We ran B2GP-PLYP-D3(BJ)//ωB97X-D3(BJ) on the gas-phase dissociative electron attachment e⁻ + TeMe(NiPr2) → TeMe⁻ + NiPr2 (remark: not checked against measurements) and found that its minimum energy thermochemically required for the reaction at 0 K is 0.12 eV.
When SiH3SiHSiH3 adsorbed on Si/Ti-terminated Ti5Si3(0001) is calculated with RPBE//rev-vdW-DF2 (remark: the same calculation in rev-vdW-DF2 missed its lab check; the program warned about an electronic state), the energy of formation from SiH₄(g) and H₂(g) is -1.51 eV.
We ran r2SCAN+rVV10 on the band of the Si-O stretch of OH bonded to Si (mixed with the bend of OH bonded to Si; motion of the slab's own bonds; 7 modes per cell) at the reacting site before the step O-H* + Si(nPr)(OMe)3 → O-Si(OMe)3* + C3H8 on Q³ α-cristobalite SiO₂(101) surface (4.9 SiOH nm⁻²) (lateral cell size 1.6 nm²) (remark: such values missed their lab check in r2SCAN+rVV10) and found that its intensity-weighted centroid of the harmonic frequencies is 918 cm⁻¹ and its harmonic wavenumber after deuteration (H → D) is 879 cm⁻¹.
We ran rev-vdW-DF2 on the band of the in-plane vibration of H bonded to three Ru (the lower in wavenumber of 2 such; 3 modes per cell) at the reacting site after the step SiH3* → SiH2* + H* (earlier: SiH4 dissociates at its bond to H) on bare Ru(0001) (1.0 nm² cell) (remark: such values missed their lab check in r2SCAN+rVV10; other bonds also changed, which the equation doesn't show; the product may have lower forms) and found that its intensity-weighted centroid of the harmonic frequencies is 663 cm⁻¹.
We ran ωB97M-V/SMD//B3LYP-D4 with 12 explicit outer waters and a learned potential's vibrations on the aqueous conversion of [Mn(C3H2O4)(OH)(H2O)4]⁻ (octahedral, sextet, ligand bound by 1 carboxyl O) to [Mn(C3H2O4)(OH)(H2O)2]⁻ (trigonal bipyramidal, sextet, ligand bound by 2 carboxyl O) (balanced by liquid water; ligand, in any protonation state: malonate) (remark: not checked against measurements; unsure by about 10 kJ/mol) and found that its ΔG⦵ at 25 °C is 16.0 kJ mol⁻¹.
We ran PBEsol on HSE06 geometries on the Mn-F pair (Mn_Ga–F_N) in wurtzite gallium(III) nitride (space group P6₃mc) (charge +2, spin 2, about Cs symmetry, nucleus: Ga with 4 N at 1.93 to 1.98 Å, 3.13 Å from the atom with the most spin, mean of 2 alike) and found that its e²qQ/h for ⁶⁹Ga is 13.0 MHz and its net spin within the atom's Voronoi cell is 0.005 electrons.
We ran r2SCAN+rVV10 on the reaction Sr-O + H2 → Sr-H + H-O of one molecule with one Sr-O bond in amorphous SrTiO3 (at one 2.59 Å bond picked as typical, with the attacked Sr bonded to 7 O, and the leaving O to 1 Ti and 3 Sr at angles of 89°, 97° and 110° to the bond, with the molecule beside it, before it reacts) (remark: a learned potential made the glass; other bonds change too) and found that its Bader charge on the attacked Sr atom is 1.62 e, its Bader effective charge of the departing O atom is -1.29 e, its Bader charge of the molecule's attacking hydrogen is -0.03 e and its partial charge (Bader) on the transferred H is 0.00 e.
We ran HSE06 on the O-O pair (Oᵢ–Oᵢ) in polar orthorhombic hafnia (space group Pca2₁) (charge -1, spin 1/2, about C1 symmetry, nucleus: O with 1 O at 2.01 Å and 3 Hf at 2.05 to 2.47 Å, part of the defect and with the most spin) (remark: this charge is never the stable one; the electron may be partly the host's own) and found that its ¹⁷O A-tensor eigenvalue of smallest magnitude is 27.2 MHz, its intermediate-magnitude principal value of the ¹⁷O hyperfine tensor is 28.5 MHz, its oxygen-17 hyperfine interaction tensor eigenvalue farthest from zero is -244 MHz and its core-polarization contribution to the ¹⁷O isotropic hyperfine coupling constant is 78.2 MHz.
We ran PBEsol on the band of the symmetric C-H stretch of CH3 bonded to C (6 modes per cell) at the reacting site after the step N-H* + Mo(NtBu)2(NMe2)2 → N-Mo(NtBu)2(NMe2)* + HNMe2 on β-Si₃N₄(0001) covered with NH₂ (6.0 nm⁻²) and NH (6.0 nm⁻²) (lateral cell size 1.5 nm²) (remark: such values missed their lab check in r2SCAN+rVV10; the product may have lower forms) and found that its intensity-weighted centroid of the harmonic frequencies is 2945 cm⁻¹.
When Cu/anatase TiO₂(101) (single adatom, bare surface) is calculated with rev-vdW-DF2 (remark: the same calculation in r2SCAN+rVV10 missed its lab check on barriers), the adatom migration barrier for hopping in the most favourable direction is 1.021 eV.
When a Si atom (bonded to 4 F, and to N and Ta of the surface) of intact adsorbed SiF4 on bare cubic TaN(100), distorted (coverage 0.65 per nm²) is calculated with RPBE ΔSCF on r2SCAN+rVV10 geometries (remark: its lab check passed, but had no case like this; the thin slab distorts; the surface is metastable, as it has a lower form; partly dissociated, with a bond stretched by over 18%; the slab is probably too thin, so it may be 0.4 eV off), the Si 2p3/2 BE (vs. E_F, one-point calibration to experiment) is 102.50 eV.
When B on Mg's site next to Ti on Mg's site in MgO (space group Fm-3m) (charge 0, spin 3/2, about C1 symmetry, nucleus: O with 1 B at 1.54 Å and 5 Mg at 2.08 to 2.33 Å, 4.44 Å from the atom with the most spin) is calculated with HSE06 (remark: a state with opposed spins is lower; the ground state is unsure), the ¹⁷O A-tensor eigenvalue of smallest magnitude is -19.4 MHz, the intermediate-magnitude principal value of the ¹⁷O hyperfine tensor is -19.7 MHz, the oxygen-17 hyperfine interaction tensor eigenvalue farthest from zero is -25.6 MHz and the core-polarization contribution to the ¹⁷O isotropic hyperfine coupling constant is 0.98 MHz.
When the O atom (of those within 4 Å) whose 1s level changes most at an O vacancy holding two H (charge 0) in In-Ga-Zn oxide (amorphous, 5:1:3 metal atomic ratio) is calculated with HSE06 on r2SCAN geometries (remark: such values missed their lab check; a learned potential made the glass; some sites include a lasting rearrangement of the glass), the mean absolute ¹⁷O NQCC (C_Q) of 6 oxygen sites is 3.38 MHz, the min abs(C_Q) of ¹⁷O over 6 sites is 1.82 MHz, the largest absolute ¹⁷O quadrupole coupling constant C_Q among 6 sites is 4.93 MHz and the 1σ variation over 6 sites in the unsigned ¹⁷O NMR quadrupolar coupling C_Q is 1.30 MHz.
When a substitutional K impurity at the Ga site in ordered Ga₀.₈₇₅Al₀.₁₂₅As (space group F4̄3m) (ordered alloy, 24g site, 4 As neighbours at a mean 2.46 Å) is calculated with HSE06, the minimum K–As interatomic distance in charge state 0 is 2.83 Å, the off-center distance of the K dopant, charge state 0 is 1.10 Å, the minimum K–As interatomic distance in charge state -1 is 2.84 Å, the off-center distance of the K dopant, charge state -1 is 1.02 Å, the minimum K–As interatomic distance in charge state -2 is 2.85 Å and the off-center distance of the K dopant, charge state -2 is 0.89 Å.
When a substitutional In impurity at the Sn site in Zn₂SnO₄ (zinc orthostannate) (space group P4₁22) is calculated with DD-RSH-CAM (remark: the carriers may be the host's own; a charge may not be stable; this method missed its lab check), the most positive stable charge state is 1 e.
We ran RPBE on r2SCAN geometries on dissolved Si in ZrC (space group Fm-3m) (rich limits set by the pure elements or spontaneous vacancies, ignoring other compounds) (remark: the same calculation in r2SCAN missed its lab check; this route is in doubt) and found that its equilibrium activation energy Q for diffusion via Zr vacancies in the Zr-rich limit, measured from its lowest-energy site is 11.07 eV and its equilibrium activation energy for diffusion by the Zr vacancy mechanism, relative to its most stable site (C-rich limit) is 8.44 eV.
We ran PBEsol on HSE06 geometries on a substitutional Re impurity at the Al site in alpha-aluminum oxide (space group R3̄c) (charge +2, spin 1, about C1 symmetry, nucleus: Al with 6 O at 1.84 to 1.96 Å, 3.33 Å from the atom with the most spin, the lower in axial coupling's size of 2 such) (remark: the isotropic part lacks core polarization) and found that its isotropic hyperfine parameter a for ²⁷Al is 9.05 MHz and its b(²⁷Al) = (A_∥ − A_iso)/2 is 1.08 MHz.
We ran optB88-vdW//rev-vdW-DF2 on the reaction CH3CH(CH3)OH* → CH3C(CH3)OH* + H* on Ir(111) precovered with 1.9 hfac per nm² (1.61 nm² cell, hfac: hexafluoroacetylacetonate) (remark: the same calculation in rev-vdW-DF2 missed its lab check on clean surfaces' barriers; the barrier may be too low, as DFT didn't follow the whole path; any barrier to entering the layer is left out) and found that its transition-state energy referenced to the vapor-phase reactant is -0.58 eV.
When the Ti-N pair (Ti_Hf–N_O) in zircon-type hafnium orthosilicate (net charge -1 e) is calculated with r2SCAN, the q_Bader(O) averaged over 2 atoms 3.3 Å from the defect center is -1.48 e, the Bader charge of one Si atom 3.4 Å from the defect center is 3.19 e, the Bader charge of one O atom 3.4 Å from the defect center is -1.48 e, the q_Bader(O) averaged over 2 atoms 3.5 Å from the defect center is -1.48 e and the Bader charge of one Hf atom 4.6 Å from the defect center is 2.73 e.
When a rutile-type SnO₂(110) slab with 3.1 HBr per nm² adsorbed on its originally bare surface (lateral cell area of 1.29 nm²) is calculated with HSE06//r2SCAN+rVV10 (remark: sensitive to the slab's thickness), the vacuum-referenced VBM of the slab's upper half is -7.83 eV and the lowest empty level of the top half of the slab, measured from vacuum is -5.32 eV.
We ran r2SCAN on S on Si's site next to interstitial O in diamond cubic Si (space group Fd-3m) (net spin 1 μB at charge +1 and 0 μB at charge 0, in a metastable form at charge 0) and found that its ΔQ (+1/0) is 1.90 amu^½ Å and its largest single-atom relaxation between charge states +1 and 0 is 0.17 Å.
We ran ωB97X-D3(BJ) on the reactant complex of the gas-phase abstraction Rh(acac)(cod) + CH3 → Rh(cyclo[CH2CH2CHCHCH2CHCHCH])(acac) + CH4 (doublet; acac: acetylacetonate, cod: 1,5-cyclooctadiene) and found that its S − ΣS(free reactants) at 298 K, 1 bar is -144.9 J/(mol K), its bond length d_Rh–C of the additional bond between the two reacting species is 2.18 Å, its Mayer bond order for the additional inter-reactant Rh-C bond is 0.85, its net charge of the first reactant fragment from Hirshfeld population analysis is 0.17 e and its sum of atomic spin populations over the first reactant is 0.68.
When Ar in an interstitial position in ordered ZnSe₀.₂₅S₀.₇₅ (space group P4̄3m) (ordered alloy, elemental reference states for all atomic chemical potentials) is calculated with r2SCAN with HSE06 band edges (remark: a lower state may be missing; not checked against measurements), the ΔH_f (E_F = E_VBM + E_g/2) is 4.57 eV and the lowest-formation-energy charge state at midgap is 0.00 e.
We ran RPBE on rescaled r2SCAN geometries on an isolated 0.73 nm thick (100) slab of AlPt (space group P2₁3) (slab of 6 atomic layers ending in Al/Pt on each side, both truncated 0.92 Å above the next Al/Pt plane, 300 K, current flow along the in-plane <100> axis of higher conductance) (remark: not checked against measurements) and found that its ballistic conductance per unit width for a Fermi level shift of -0.2 eV is 4.82 G₀/nm, its ballistic conductance per unit width for a Fermi level shift of -0.1 eV is 4.81 G₀/nm, its ballistic conductance per unit width for a Fermi level shift of +0.1 eV is 4.29 G₀/nm and its ballistic conductance per unit width for a Fermi level shift of +0.2 eV is 4.11 G₀/nm.
We ran r2SCAN on an O atom (bonded to 2 In and 1 Zn; 1.75 Å from the defect) at interstitial H (charge -1; as a hydroxyl; nearest metals In at 2.6 Å, In at 2.6 Å, In at 2.7 Å, Zn at 2.9 Å and In at 2.9 Å) in non-crystalline In-Zn oxide of metal composition In:Zn = 5:1 (remark: such values missed their lab check; a learned potential made the glass; it may ionize in a larger cell; metals trap two of the electrons, and in HSE06 such forms are almost never as stable as charge +1; includes a lasting rearrangement of the glass) and found that its ¹⁷O quadrupolar coupling constant C_Q is 3.17 MHz and its η (EFG) is 0.53.
We ran DD-RSH-CAM on a substitutional Ce impurity at the Y site in yttrium aluminum garnet (Y₃Al₅O₁₂) (remark: this charge state isn't settled) and found that its minimum Ce–O interatomic distance in charge state -3 is 2.43 Å and its off-center distance of the Ce dopant, charge state -3 is 0.02 Å.
We ran DD-RSH-CAM on Br on O's site in cubic La2O3 (space group Ia-3) (remark: this charge state isn't settled) and found that its minimum Br–La interatomic distance in charge state +1 is 2.77 Å, its off-center distance of the Br dopant, charge state +1 is 0.63 Å, its minimum Br–La interatomic distance in charge state 0 is 2.77 Å and its off-center distance of the Br dopant, charge state 0 is 0.62 Å.
When a suspended 0.61 nm diameter [111]-oriented nanowire of HfN (hafnium mononitride) (space group Fm3̄m) (wire stoichiometry Hf₁₀N₁₀, 20 atoms in the 1D unit cell, temperature 300 K, axial current flow) is calculated with PBEsol on rescaled r2SCAN geometries (remark: not checked against measurements; partly reconstructed from the ideal cut; gapped, so only thermal carriers conduct and the value is very unsure; another spin state competes), the ballistic conductance is 0.0201 G₀, the Sharvin conductance per unit area is 0.0054 ×10¹⁵ S/m², the Sharvin conductance per unit area relative to the bulk value is 0.0044 and the σ/σ_bulk (same constant τ) is 0.0003.
We ran r2SCAN with semicore states on an O atom (bonded to 1 In, 1 Ga and 1 Zn at 1.82 to 2.12 Å) in In-Ga-Zn oxide (amorphous, 1:2:1 metal atomic ratio) (pristine structure from quench run 7) (remark: such values missed their lab check; a learned potential made the glass) and found that its ¹⁷O quadrupolar coupling constant C_Q is 4.54 MHz.
We ran ωB97M-V/SMD//B3LYP-D4 on Si–O bond cleavage in Si(OSiH₃)(OH)₂-OSiH₃ (a cluster model of SiO₂) by OH⁻ in aqueous solution (associative pathway, 4 additional explicit waters, etchant concentration 1 mol/L) (remark: this method missed its lab check) and found that its effective activation Gibbs energy at 25 °C (maximum rise above the lowest preceding minimum, reactants included) is 63.6 kJ mol⁻¹, its log10(k_Eyring/s⁻¹) per bond at 25 °C with 1 mol/L etchant is 1.6 and its log_10 of the per-bond second-order Eyring rate constant (M⁻¹ s⁻¹) at 25 °C in the dilute limit is 5.6.
We ran HSE06 on r2SCAN geometries on an O atom (bonded to 2 In and 2 Zn; 3.54 Å from the defect) at an O vacancy holding one H (charge -1; as H on metal; the missing O was bonded to 2 In and 1 Ga; nearest metals Ga at 1.6 Å, In at 1.7 Å, In at 2.4 Å, Zn at 3.3 Å and Zn at 3.7 Å) in In-Ga-Zn oxide (amorphous, 5:1:6 metal atomic ratio) (remark: such values missed their lab check; a learned potential made the glass; it may ionize in a larger cell; metals trap two of the electrons, and in HSE06 such forms are almost never as stable as charge +1) and found that its ¹⁷O quadrupolar coupling constant C_Q is 2.90 MHz.
When the protolytic elimination of HBr from WBr₅ + CH₃OH to form W(CH₃O)Br₄ in the gas phase is calculated with r2SCAN-D4//ωB97X-D3(BJ) (remark: the same calculation in ωB97M-V missed its lab check on transition metals' reaction enthalpies; strong spin-orbit coupling is left out), the enthalpy change from reactants to products at 298 K is -42.8 kJ mol⁻¹.